crystal, space group, case, functional, remark, result
CrN2Nb, R-3m, at a pressure of 5 GPa, PBEsol, -, atomic volume 9 A^3/atom
2H-copper aluminum oxide, P63/mmc, -, PBEsol, -, calculated energy gap 2.0 eV
cubic double perovskite Ba2BiO6Ta, -, uniaxial strain ε = +1% along [111], PBE, -, electron effective mass 0.59 m0
LaCuSn, P63/mmc, -, PBE+D3(BJ), -, calculated energy gap 0.0 eV
AsCrP, C2/m, +1.5% shear deformation between [010] and [001], PBE, -, density of states within about 0.2 eV of the Fermi energy 0.309 states/eV per atom; strain energy per atom 0.797 meV per atom; shear stress component 1.234 GPa
GaGeO6Si, P2, +1.5% (010) biaxial strain, PBE+D3(BJ), -, atomic volume 17 A^3/atom
Mn5Se8, C2/m, -, LDA, doubtful: it includes the strain energy of another functional's geometry, formation energy -0.3 eV/atom
half-Heusler FeSbTa, -, -1% (001) biaxial strain, PET-OMat-S (machine-learned potential), -, atomic volume 17 A^3/atom
octalithium plumbate (Li8PbO6), R-3, "under uniaxial strain of +1.6% in the [0001] direction, other dimensions fixed", r2SCAN, -, electron effective mass 0.68 m0
CN4Ta2W3, P-6m2, "under biaxial strain of +2% in the (11-20) plane, other dimensions fixed", PET-OMat-S (machine-learned potential), -, strain energy per atom 20.68 meV per atom; mean in-plane stress (negative in compression) 14.83 GPa
GaIn2Se3, -, nanosheet, PBEsol, -, ionization potential 5.9 eV
ordered MgBr1.5I0.5, P3m1, "under uniaxial strain of +3% in the [11-20] direction, other dimensions fixed", PBE+D3(BJ), without LO-TO splitting, highest optical phonon frequency at Γ 313 cm-1
RuSi2, Fm-3m, -, LDA, -, ρ_calc 5.929 g/cm^3; nearest-neighbor distance averaged over all atoms 2.427 Å; unit-cell parameter a 5.606 Å; average of the 8 shortest interatomic distances from the Ru site 2.427 Å
HfPtSe4, C2/m, "under biaxial strain of -1.5% in the (100) plane, other dimensions fixed", rev-vdW-DF2, -, calculated energy gap 0.0 eV
ordered Hf0.125Zr0.875N, I4/mmm, -, PET-OMat-S (machine-learned potential), -, elastic stiffness constant C44 101.2 GPa
1T-germanium diselenide, P-3m1, at the lattice parameters of SnSe2, LDA, -, average v_F 3.862 10⁵ m/s; elastic stiffness constant C11 65.23 GPa; elastic stiffness constant C12 20.30 GPa; elastic stiffness constant C13 14.46 GPa; elastic stiffness constant C33 -0.46 GPa; elastic stiffness constant C44 3.52 GPa
Pt2Ru3, I4/mmm, -, PBE, -, unit-cell parameter a 2.719 Å; c-axis length 19.61 Å; ρ_calc 15.88 g/cm^3; nearest-neighbor distance averaged over all atoms 2.697 Å; shortest Pt–neighbor distance in the first coordination shell 2.719 Å; d_max from Pt to its first coordination shell 2.883 Å
AgCu2Sn, Pm, -, PET-MAD-S 1.6 (machine-learned potential), -, incompressibility 100 GPa
WTaSe3Te, P3m1, -1.6% uniaxial strain along [11-20], optB86b-vdW, -, calculated energy gap 0.0 eV
Sc2GaAlO6, R3, -, PBEsol, doubtful, hole effective mass m_h* harmonically averaged over directions 2.003 m0
GeHgLi2O4, C2221, -, MS2, doubtful: it includes the strain energy of another functional's geometry, formation energy -1.5 eV/atom
ordered AlSe0.5S0.5, P3m1, -, MACE-MPA-0+D3(BJ) (machine-learned potential), -, atomic volume 23 A^3/atom
Cd3MgSe2Te2, P3m1, -, PET-OMat-S (machine-learned potential), -, incompressibility 39 GPa
HfN2W, P-6m2, -, PBEsol, -, ρ_calc 15.00 g/cm^3; nearest-neighbor distance averaged over all atoms 2.190 Å; unit-cell parameter a 2.920 Å; c-axis length 5.852 Å; average of the 6 shortest interatomic distances from the Hf site 2.323 Å